| crystal | symmetry | system | method | remark | result |
|---|---|---|---|---|---|
| pristine (-111) facet of m-ZrO2 | - | adsorbed product of the step TiCl3* → TiCl2* + Cl* (earlier: TiCl4 dissociates at its bond to Cl), coverage = 0.75/nm2 | r²SCAN on r²SCAN+rVV10 geometries | the product may have lower forms | adsorbate-induced vacuum level shift relative to the adsorbate-free surface 0.75 eV |
| Nb2N | P-31m | interstitial O, most stable site, O next to 6 Nb and 2 N | r2SCAN | - | minimum O-Nb distance 2.21 Å; minimum O-N distance 2.61 Å; distance from O to the nearest ideal Nb lattice site 2.17 Å |
| inward diffusion of O on Si/Ti-terminated TiSi2 (C54) (131) | - | axes a < b < c, the most weakly bound atom of an adsorbed layer of 5.4 O atoms/nm² (4 per cell), with the others left on the surface, from its most stable site on the surface to that up to 2.15 Å deep | BEEF-vdW on rescaled rev-vdW-DF2 geometries | not checked against measurements; a lower route may have been missed; the saddle leads to a state with another adatom moved | overall energy barrier without zero-point correction 1.89 eV |
| elementary step SiH3Cl* → SiH3* + Cl* on the Si-terminated (210) surface of HfSi (cell with b < c < a) | - | - | r²SCAN+rVV10//rev-vdW-DF2 | not checked against measurements | ΔE of reaction with adsorbates at infinite separation -0.46 eV |
| N in-diffusion at Al-terminated Al3Ti(110) | - | nitrogen at 1.4 atoms per nm², moving from its lowest energy minimum at depths up to 2.15 Å to its lowest at depths of 2.15 to 5 Å | r²SCAN+rVV10 on rescaled rev-vdW-DF2 geometries | not checked against measurements | overall energy barrier without zero-point correction 1.68 eV |
| homogeneous gas-phase protolytic reaction between Ta(CH3)3ClF and HF producing Ta(CH3)3F2 and HCl | - | - | transition-state theory with Eckart tunneling on ωB97M-V//ωB97X-D3(BJ) | this method missed its lab check on rates | log10 of the per-collision reaction probability at 100 °C in the high-pressure limit -7.4; log10 of the per-collision reaction probability at 200 °C in the high-pressure limit -6.8; log10 of the per-collision reaction probability at 300 °C in the high-pressure limit -6.3; log10 of the per-collision reaction probability at 400 °C in the high-pressure limit -6.0 |
| gas-phase reaction EtCpRh(CO)2 + N2H4 → Rh(NH2NH)(CO)2 + EtCpH | - | EtCpH: 1-ethylcyclopentadiene | r²SCAN-D4//ωB97X-D3(BJ) | the same calculation in ωB97M-V missed its lab check on activation energies | enthalpic barrier at 298 K from infinitely separated reactants along the singlet reaction path 88.0 kJ/mol |
| amorphous GaZnO_x (Ga/Zn = 1/2) | - | Ga atom (bonded to 4 O at 1.82 to 1.95 Å), defect-free, melt-quenched sample 6 | HSE06 on r²SCAN geometries | such values missed their lab check; a learned potential made the glass | C_Q (e²qQ/h) of ⁷¹Ga 22.4 MHz |
| the aqueous equilibrium [Fe(C3H4N2)2(H2O)4]³⁺ ⇌ [Fe(C3H4N2)2(OH)(H2O)3]²⁺ + H⁺ | - | ligand, in any protonation state: pyrazole | ωB97M-V/C-PCM//B3LYP-D4 with no outer waters and a literature proton hydration energy | the same calculation in ωB97M-V/SMD missed its lab check | acid ionization constant (pK_a) at 25 °C -12.6 |
| initially bare Ge(100), with buckled dimers (p(2×2)), after adsorbing 12.5 I per nm² | - | removal of one surface atom as GeI2(g), 1.28 nm² cell | RPBE//r²SCAN+rVV10 | not checked against measurements; a lower structure may exist; a rebuilt layer, which a real surface needn't reach; an upper bound | removal energy at the easiest site found, with any ligands taken from the surface -0.20 eV |
| hexagonal La2O3(0001) with 0.8 HF nm⁻² adsorbed on the initially clean surface | - | 1.20 nm² surface cell | r²SCAN+rVV10 | a rebuilt layer, which a real surface needn't reach | ⟨q_Bader⟩ before modification, surface La sites taking up 1 added F 2.09 e; post-modification mean Bader charge of surface La bound to 1 added F 2.10 e; mean d(La–O) of intact back bonds, pre-modification, surface La receiving 1 added F 2.572 Å; mean La–O back-bond length after modification, intact back bonds of surface La bonded to 1 added F 2.487 Å |
| β-Si3N4(0001) with 6.0 F and 6.0 NH per nm² | - | C atom (in C2H5; bonded to 3 H and C) of reacted AlEt3 (split into C4H10AlF (with F from the slab, on F) and C2H5 (on Si)), coverage = 0.67/nm2 | PBEsol ΔSCF on r²SCAN+rVV10 geometries | its lab check passed, but had no case like this; other products may be lower | C 1s core-level binding energy (CLBE, from the surface's pre-adsorption vacuum level, aligned to one measured peak) 290.21 eV |
| decomposition of adsorbed CH2CCH to adsorbed CH2C and adsorbed CH on the Pt(111) surface | - | - | r²SCAN+rVV10//rev-vdW-DF2 | the same calculation in rev-vdW-DF2 missed its lab check; the barrier may be far too high, as the top wasn't joined to the reactant; no saddle, as the path falls straight to the products | top of the proposed energy profile, referenced to the adsorbed reactant 1.01 eV |
| first transition state in the aqueous cleavage of the Si-O bond of Si(OH)2F-OH by H2F3⁻ | - | 3 further explicit waters, etchant at 1 mol/L, associative path; at this point: Si-F forms | B3LYP-D4/C-PCM | - | d(Si–O) for the bond to the leaving group 1.634 Å; imaginary frequency magnitude 186 cm⁻¹; forming Si–F bond distance 2.233 Å; ∠(incoming group···central atom–leaving group) 87 deg |
| hexagonal Ti2AlN | P63/mmc | vacancy-assisted Mn migration, Al-site substitutional–vacancy pair, vacancy also on the Al site | PBEsol on r²SCAN geometries | - | μ(Mn) in the lowest-energy state 2.95 Bohr magnetons |
| AlN | - | Y-for-Al substitution paired with a Zn-for-Al substitution, charge 0, spin 1/2, about Cs symmetry, nucleus: Al with 4 N at 1.85 to 1.91 Å, 3.38 Å from the atom with the most spin, mean of 2 alike | PBEsol on HSE06 geometries | - | Voronoi spin population of the atom 0.000 electrons |
| Si | - | Bi-vacancy complex, charge -1, spin 1, about C3v symmetry, nucleus: Si with 4 Si at 2.36 Å, 3.91 Å from the atom with the most spin, mean of 3 alike | DD-PBE0 on HSE06 geometries | the isotropic part lacks core polarization | isotropic ²⁹Si hyperfine parameter A_iso -8.48 MHz; anisotropic HF interaction constant b for ²⁹Si (defined by A∥ = a + 2b) -1.44 MHz |
| O* on Si-terminated TaSi2(10-12) pre-covered with 5.9 O nm⁻² | - | surface cell area 1.53 nm² | RPBE//rev-vdW-DF2 | the same calculation in rev-vdW-DF2 missed its lab check on clean surfaces; the surface itself rearranges | E_f (vs. H2O(g), H2(g)) -1.26 eV; adsorption energy penalty vs. the clean surface (positive = weaker binding) -0.25 eV |
| CH3NC(CH3)NCH2 adsorbed on Al/Cu-terminated η2-CuAl(001) (axes b < c < a) | - | - | RPBE//rev-vdW-DF2 | the same calculation in rev-vdW-DF2 missed its lab check | adsorption energy E_ads (negative = bound) -2.44 eV; formation energy referenced to gas-phase CH4, NH3 and H2 4.34 eV |
| formation of PtO(CH2CHCH2)2 and N2 from Pt(CH2CHCH2)2 and N2O by gas-phase O-atom transfer | - | - | transition-state theory with Eckart tunneling on ωB97M-V//ωB97X-D3(BJ) | this method missed its lab check on rates; a far lower saddle may exist | log10 k_HPL at 100 °C (k in cm³/molecule/s) -39.9; log10 k_HPL at 200 °C (k in cm³/molecule/s) -34.0; log10 k_HPL at 300 °C (k in cm³/molecule/s) -30.2; log10 k_HPL at 400 °C (k in cm³/molecule/s) -27.4 |
| amorphous InGaO_x (In/Ga = 1/2) | - | O atom (bonded to 3 In and 1 Ga at 1.89 to 2.23 Å), defect-free, melt-quenched sample 6 | HSE06 on r²SCAN geometries | such values missed their lab check; a learned potential made the glass | ¹⁷O NMR quadrupolar coupling parameter C_Q 1.47 MHz |
| otherwise H-covered Si(001)-2×1 | - | reaction F* + H* → HF(g) (recombinative desorption) at facing atoms of two dimer rows (Si-F and Ge-H), 2.36 nm² cell | transition-state theory on r²SCAN+rVV10 | this method missed its lab check on barriers; a state with two lone dangling bonds may have a lower, spin-polarized form; the products lie above the transition state | common logarithm of the barrier-crossing rate coefficient in s⁻¹ at 400 °C -8.6; common logarithm of the barrier-crossing rate coefficient in s⁻¹ at 600 °C -3.6; common logarithm of the barrier-crossing rate coefficient in s⁻¹ at 800 °C -0.4; common logarithm of the barrier-crossing rate coefficient in s⁻¹ at 1000 °C 1.8 |
| 4H-SiC | P63mc | B-for-C substitution paired with a Ge-for-Si substitution, 4H polytype, charge 0, spin 1/2, on the hexagonal site of Si and the quasi-cubic site of C, about C1 symmetry, nucleus: C with 4 Si at 1.89 to 1.90 Å, 3.04 Å from the atom with the most spin | r²SCAN on HSE06 geometries | in a test radical the isotropic part was over 25% off the all-electron value | A_iso(¹³C) 25.1 MHz; anisotropic ¹³C HFC A_aniso (A∥ = A_iso + 2A_aniso) 11.4 MHz |
| O vacancy with Mg in place of Hf beside it near the interface of amorphous HfO2 on amorphous SiO2 | - | within non-crystalline HfO2, 0.3 Å from interface no. 1 | HSE06 | one site in one model; this method missed its lab check | A_iso(29Si) of the atom with the highest spin population, q = -1 -989.6 MHz |